First-principles data

Q: What does r²SCAN give for a Si vacancy near the SiO2/Si(001) interface (model 3) (4.8 Å into the Si from interface 2, at a site bonded to 4 Si) (remark: one site in one model; one charge is only metastable; a nearby site is lower; a lower state of another sort isn't counted; the defect moves or rebonds away from this site; the carrier is trapped on other atoms nearby; not converged with the cell's size; the same calculation in HSE06 missed its lab check)?
A: The -1/-2 CTL with respect to the VBM of Si is 1.07 eV.